compound & case & method & remark & result \\
\hline
a regular Si-Si bond near the interface of SiO2 on Si(001) under 1.5% biaxial compression & 1.5 Å into the Si from interface 1, at a site bonded to 1 O + 3 Si & r²SCAN & one site in one model; shallow levels aren't counted; a lower state of another sort isn't counted & defect charge stable across the Si bandgap 0.00 e \\
δ-ZnCl2 (100) slab & ligand transfer Cl* + H(Me2amd) → Me2amd* + HCl (Me2amd = N,N'-dimethylacetamidinate), which hands Me2amd to a top Zn atom (originally bonded to 4 Cl), 1.82 nm² surface cell & HSE06-D3(BJ)//r2SCAN+rVV10 & not checked against measurements & pre-reaction adsorption energy, negative for a bound state -1.09 eV; reaction energy ΔE = E(separated products) − E(separated reactants), lowest-energy surface structure found 0.35 eV \\
aqueous cleavage of the As-O bond of As(OH)2-OAs(OH)2 (a cluster model of the native oxide of a III-V compound of As) by HF2⁻ & adduct-free direct pathway, 1 M etchant, 3 added explicit waters & LC-ωPBE-D3(BJ)/SMD//B3LYP-D4 & this method missed its lab check; the change with temperature is unreliable & common logarithm of the transition-state theory (TST) rate per bond per second in 1 molar etchant at 80 °C 1.5 \\
Gd-substituted polar orthorhombic ZrO2 with Gd on 6.25% of cation sites and 1.56% of the O sites vacant to compensate it & (001) film, +1% biaxial strain, Zr30Gd2O63 SQS cell, homogeneous polarization switching via the tetragonal phase & r2SCAN+rVV10 & not checked against measurements & barrier height for polarization switching 26.7 meV per formula unit; energy difference between the reversed and initial states at fixed dopant positions 14.6 meV per formula unit; Ps along c (ΔP/2) 44.7 μC cm⁻² \\
4H-SiC & carbon-site phosphorus adjacent to carbon-site nitrogen (PC–NC), 4H polytype, charge +1, spin 1/2, on the hexagonal site of C and the hexagonal site of C, about C1 symmetry, nucleus: Si with 3 C at 1.87 to 1.89 Å and 1 N at 1.90 Å, 2.74 Å from the atom with the most spin & r2SCAN on HSE06 geometries & sensitive to the k-mesh; the isotropic part lacks core polarization & ²⁹Si Fermi contact term 2.71 MHz; ²⁹Si dipolar hyperfine coupling T (A∥ = a_iso + 2T) -5.54 MHz \\
TiN (100), bare & reaction Ru(EtCp)2 → C14H17Ru* + H* (by C-H scission, on the surface's metal atoms; Ru(EtCp)2 = bis(ethylcyclopentadienyl)ruthenium) at a full inhibitor layer of bis(dimethylamino)dimethylsilane (bound by SiMe2(NMe2)2 → SiC4H12N* + C2H6N*; 1.1 per nm²), surface cell area 1.78 nm², p = 10 Pa & transition-state theory on rev-vdW-DF2//r2SCAN+rVV10 & not checked against measurements; assumes that the H is carried off; from a constrained structure, not a true saddle; other bonds change too; with estimated vibrations & lg(r_net / s⁻¹) per site, competing pathways excluded, T = 150 °C -12.4; lg(r_net / s⁻¹) per site, competing pathways excluded, T = 250 °C -10.2; lg(r_net / s⁻¹) per site, competing pathways excluded, T = 350 °C -8.7 \\
the reaction CHCHCHCH* + O* → CHCHCHC* + OH* on Ru(0001) & - & optB88-vdW//rev-vdW-DF2 & the same calculation in rev-vdW-DF2 missed its lab check & ΔE‡ from the separately adsorbed reactants 1.51 eV \\
low-density non-crystalline InGaZnO4 (mass density 5.53 g/cm³) & O atom (bonded to 3 In; 3.71 Å from the defect) at an O vacancy (charge +2; the missing O was bonded to 2 In and 1 Zn; nearest metals Zn at 2.8 Å, In at 2.9 Å, Zn at 3.2 Å, In at 3.3 Å and Ga at 3.6 Å) & HSE06 on r2SCAN geometries & such values missed their lab check; a learned potential made the glass & C_Q(¹⁷O) 4.70 MHz \\
InCp adsorbed on hydroxylated α-Al2O3(0001), with 15.3 bridging OH per nm² & intact molecule, surface coverage 0.73 nm^-2 & r2SCAN+rVV10 & not checked against measurements & ΔE_ads (negative means binding) -0.57 eV \\
amorphous Ga-Zn oxide (Ga:Zn = 1:1) & Zn atom (bonded to 4 O; 3.02 Å from the defect) at interstitial H (charge +1; as a hydroxyl; nearest metals Ga at 2.4 Å, Ga at 2.6 Å, Zn at 2.6 Å, Zn at 2.6 Å and Zn at 2.6 Å) & r²SCAN & such values missed their lab check; a learned potential made the glass; includes a lasting rearrangement of the glass & ⁶⁷Zn C_Q -7.2 MHz; asymmetry ηQ of the quadrupole coupling tensor 0.23 \\
α-cristobalite SiO2(101) slab with single (Q3) silanols at a coverage of 4.9 nm⁻² & N atom (in C12H34HfN4; bonded to 2 C and Hf; one of 2 alike) of reacted Hf(NEtMe)4 (turned into C12H34HfN4 (with H2 from the slab, on O)), at a coverage of 0.61/nm² & PBEsol ΔSCF on r2SCAN+rVV10 geometries & its lab check passed, but had no case like this; other products may be lower & N 1s binding energy (referenced to the vacuum level of the adsorbate-free surface, calibrated to one measured line) 403.95 eV \\
bare Ru(0001) versus amorphous Ta2O5 with 4.7 OH per nm² & initial uptake of (ethylcyclopentadienyl)(pyrrolyl)ruthenium with no inhibitor, precursor at 10 Pa & transition-state theory on rev-vdW-DF2//r2SCAN+rVV10 (no better than guessing on published processes) & this method missed its lab check on sticking probabilities; first steps on ideal surfaces, not a film's selectivity; one patch of a glass that a learned potential made; the slab has a lower form; this approach missed its lab check on selectivity; uptake on Ru(0001) may be too high; uptake on Ta2O5 may be too high & log10[uptake rate on Ru(0001) / uptake rate on Ta2O5] at 150 °C 0.0 \\